Crystal; Space group; System; Functional; Remark; Result
magnesium germanium nitride (MgGeN2); I-42d; nickel-for-magnesium substitution; r2SCAN with HSE06 band edges; -; "unpaired electron count at charge +2 2; unpaired electron count at charge +1 3; unpaired electron count at charge 0 2; unpaired electron count at charge -1 1"
Sr2RhTaO6; I4/m; tungsten-for-tantalum substitution; r2SCAN with HSE06 band edges; -; "unpaired electron count at charge +1 0.00; unpaired electron count at charge 0 1; unpaired electron count at charge -1 0.00"
Ba3W2O9; R-3c; lanthanum-for-barium substitution; r2SCAN with HSE06 band edges; -; "unpaired electron count at charge +1 0.00; unpaired electron count at charge 0 1; unpaired electron count at charge -1 0.00"
Lu2Ti4O11; C2/c; lutetium antisite on the titanium site, site 8f at 0.03 0.48 0.4; r2SCAN with HSE06 band edges; further charges may be stable; "unpaired electron count at charge 0 1; unpaired electron count at charge -1 0.00"